Simulation summary

Calculations on Sb substituting for S (site 2 of 2) in 4H-ZnS (P63mc) (1 in 16) with r²SCAN+rVV10 (remark: doubtful: the moment doesn't fit the electron count, so bands are partly filled on this k-mesh) yield a net spin magnetic moment per cell of 0.778 Bohr magnetons and a maximum spin magnetic moment on a single atom of 0.207 Bohr magnetons.
Calculations on a neutral Pt antisite on the Ni site (PtNi) (site 2 of 3) in Ni3PtO6 (R3) (40-atom supercell) with DFT-r2SCAN yield a net spin magnetic moment per cell of 4 Bohr magnetons and a maximum spin magnetic moment on a single atom of 1.636 Bohr magnetons.
Calculations on substitutional Si on the Sb site (SiSb) in CdBaSbF (P4/nmm) (12.5% Si-doped) with DFT-r2SCAN (remark: doubtful) yield a net spin magnetic moment per cell of 0.333 Bohr magnetons and a maximum spin magnetic moment on a single atom of 0.033 Bohr magnetons.
With DFT-PBEsol, we obtain for a neutral vacant P site (VP) in CrLaP2O8 (P-3) (36-atom supercell) a net spin magnetic moment per cell of 4 Bohr magnetons and a maximum spin magnetic moment on a single atom of 1.092 Bohr magnetons.
Calculations on substitutional Sb on the Si site (SbSi) in high-pressure clinoenstatite (MgSiO3) (C2/c) (25% Sb-doped) with DFT (LDA) yield a net spin magnetic moment per cell of 0.974 Bohr magnetons and a maximum spin magnetic moment on a single atom of 0.208 Bohr magnetons.
With r²SCAN+rVV10, we obtain for substitutional Re on the Zn site (ReZn) in ZnGaInO4 (R3m) (sublattice concentration 1/4) (remark: doubtful) a net spin magnetic moment per cell of 0.064 Bohr magnetons and a maximum spin magnetic moment on a single atom of 0.027 Bohr magnetons.
Calculations on substitutional W on the Si site (WSi) in SiC2N4 (Pn-3m) (sublattice concentration 1/8) with PBEsol+SOC yield a net spin magnetic moment per cell of 1.979 Bohr magnetons, a maximum spin magnetic moment on a single atom of 0.998 Bohr magnetons and a largest magnitude of the atomic orbital moment μL of 0.199 Bohr magnetons.
With DFT-PBEsol, we obtain for MnB (I41/amd) a net spin magnetic moment per cell of 23.21 Bohr magnetons and a maximum spin magnetic moment on a single atom of 1.478 Bohr magnetons.
Calculations on Pt substituting for Zn in ilmenite-type ZnSiO3 (R-3) (7.14% Pt) with MVS yield a net spin magnetic moment per cell of 2.033 Bohr magnetons and a maximum spin magnetic moment on a single atom of 1.518 Bohr magnetons.
Calculations on substitutional Bi on the Co site (BiCo) in Co2P2O7 (C2/m) (sublattice concentration 1/6) with DFT-PBEsol yield a net spin magnetic moment per cell of 14 Bohr magnetons and a maximum spin magnetic moment on a single atom of 2.467 Bohr magnetons.
With r²SCAN+D3(BJ), we obtain for substitutional N on the O site (NO) (2-fold site) in MoMgO4 (C2/c) (sublattice concentration 1/24) a net spin magnetic moment per cell of 1 Bohr magnetons and a maximum spin magnetic moment on a single atom of 0.594 Bohr magnetons.
Calculations on substitutional S on the O site (SO) (next to 1 P) in serrabrancaite (H2MnPO5) (sublattice concentration 1/20) with DFT-r2SCAN (remark: not the ground state) yield a net spin magnetic moment per cell of 16 Bohr magnetons and a maximum spin magnetic moment on a single atom of 3.520 Bohr magnetons.
With DFT-r2SCAN, we obtain for substitutional As on the O site (AsO) in double perovskite NbCoSr2O6 (Fm-3m) (sublattice concentration 1/24) a net spin magnetic moment per cell of 13 Bohr magnetons and a maximum spin magnetic moment on a single atom of 2.875 Bohr magnetons.
With DFT-PBEsol, we obtain for a neutral vacant Ag site (VAg) in Ag2BaF8 (I422) (33-atom supercell) a net spin magnetic moment per cell of 3 Bohr magnetons and a maximum spin magnetic moment on a single atom of 0.709 Bohr magnetons.
With r²SCANh, we obtain for a neutral In vacancy (site 3 of 8) in In8P3As2Sb3 (Cm) (48-atom cell) (remark: doubtful) a net spin magnetic moment per cell of 1 Bohr magnetons.
With DFT-PBEsol, we obtain for a neutral vacant Al site (VAl) (8-fold site) in Al4NiRh5 (P4/mmm) (40-atom supercell) (remark: doubtful) a net spin magnetic moment per cell of 6.327 Bohr magnetons.